Computed values

According to LDA, FeWCoNi (Cmme) (remark: doubtful: it includes the strain energy of another functional's geometry) has an energy of mixing from W2CoNi and Fe2CoNi in the Pmmm structure of -119.0 meV/atom.